Computed values

a-Si₃N₄ surface bearing 4.3 NH₂ groups and 4.3 NH groups per nm², reaction N-H* + MoCl5 → N-MoCl4* + HCl at a full inhibitor layer of benzenethiol (bound by PhSH + NH2* → C6H5S* + NH3; 3.4 per nm²), slab cell with a surface area of 1.16 nm² | r2SCAN+rVV10 (remark: one patch of a glass that a learned potential made; the slab has a lower form) | Mo–N distance of the forming or breaking bond in the activated complex: 2.13 angstrom | N–H distance of the forming or breaking bond in the activated complex: 1.44 angstrom | Mo–Cl distance of the forming or breaking bond in the activated complex: 3.74 angstrom | H–Cl distance of the forming or breaking bond in the activated complex: 1.47 angstrom
amorphous Al2O3 with 7.2 OH per nm², reaction [C4H10N]* + MoO2Cl2 → Cl* + [C4H10N]MoO2Cl* at a full inhibitor layer of butylamine (bound by BuNH2 + OH* → C4H10N* + H2O; 3.6 per nm²), less one molecule per cell,, 1.11 nm² cell | r2SCAN+rVV10 (remark: an unconfirmed saddle; one patch of a glass that a learned potential made; other bonds change too; the slab has a lower form) | Mo–N distance of the forming or breaking bond in the activated complex: 3.16 angstrom | Cl–Al distance of the forming or breaking bond in the activated complex: 3.17 angstrom | Mo–Cl distance of the forming or breaking bond in the activated complex: 2.38 angstrom